formula	case	functional	remark	mean effective coordination number of La	mean bond length of La [Å]	mean Bader charge of La [e]	shortest distance from La to La [Å]	shortest distance from La to O vacancy [Å]	mean change in the bond vectors far from the dopants [Å]
a free-standing (001) film of 6 cation layers cut from monoclinic (P21/c) ZrO2	2×1 cell, bare, doped with 2 La for Zr and 1 O vacancy per 54 Å² cell, dopants in the second cation layer	r²SCAN+rVV10	not checked against measurements; includes a lasting rearrangement of the host	6.4	2.425	2.18	4.72	1.98	0.02